Simulation summary

Si on Hf's site near the interface of HfO2/SiO2 on Si(001), 0.1 Å into the amorphous SiO2 from interface 3, the second interface of SiO2 with HfO2, at a site bonded to 7 O / TASK (remark: one site in one model; shallow levels aren't counted; includes a wider rearrangement of the stack) / stable charge across the gap of Si 0.00 e